According to HSE06@PBE, a sheet of CdCl2 (P-4m2) (4 layers) has a theoretical band gap of 4.41 eV. In experiments on bulk CdCl2 (phase not stated), the band gap is 6.7 eV (35 K, approximate, onset of interband transition above exciton peak, reflectance).
According to DFT (PBE), orthorhombic Sr2Si (Pnma) has a theoretical band gap of 0.35 eV.
According to PBE0@PBE, a (110)-oriented cubic AlCs3F6 surface (film thickness 9.8 Å) has a theoretical band gap of 7.58 eV.
According to r2SCAN meta-GGA, a (10-10) film of PdTe2 (thickness of about 10 Å, with substitution of the outermost Te by Se) has a theoretical band gap of 0.00 eV.
At the PBE0@PBE level, a sheet of MoTe2 shows a theoretical band gap of 2.18 eV.
According to mBJ, Sn2SeS (C2/m) has a theoretical band gap of 0.00 eV.
At the HSE06 hybrid DFT level, a (001) slab of galena (PbS) (film thickness 11.7 Å) shows a theoretical band gap of 1.65 eV. When bulk PbS (cubic, Fm-3m) is measured, the band gap is 0.41 eV (298 K).
At the LDA (VWN) level, Tc2NbTa (Fm-3m, #225) shows a theoretical band gap of 0.00 eV.
At the r2SCAN meta-GGA level, rhombohedral TiBaO3 shows a theoretical band gap of 2.97 eV. Experimentally, TiBaO3 (tetragonal, P4mm) has a band gap of 3.2 eV.
At the DFT (PBEsol) level, AlSb shows a theoretical band gap of 1.13 eV. Experiment gives AlSb (F-43m) a band gap of 1.58 eV (indirect).
At the DFT (PBEsol) level, a (010)-oriented orthorhombic Ni2Si surface (film thickness 7.4 Å) shows a theoretical band gap of 0.00 eV. In experiments on bulk Ni2Si (Pnma), the band gap is 0 eV (metallic, no gap).
At the PBE0@PBE level, Hf2SiGeO8 (C222, #21) shows a theoretical band gap of 5.71 eV.